Calculated properties

Ag2In2SiS6(010) surface (space group Cc, monoclinic), S (out of SiS4) termination above SiS3 (out of SiS4) and Ag, from the bulk band edges by HSE06 hybrid DFT → electron affinity χ 4.75 eV
antifluorite K2PtCl6 (space group Fm-3m), (110) surface, ending in 2 Cl over K2PtCl2, from the bulk band edges by r2SCAN+rVV10 → electron affinity χ 5.52 eV
Sc2Se3 (scandium selenide) (space group C2/m, monoclinic), (010) slab, ScSe2 termination above Sc2Se2, from the bulk band edges by r2SCAN meta-GGA → electron affinity χ 4.42 eV
Cu2ZnSiTeS3 (space group Cm), (11-1) surface, ending in half a plane of Zn over S, from the bulk band edges by r2SCAN meta-GGA → electron affinity χ 3.99 eV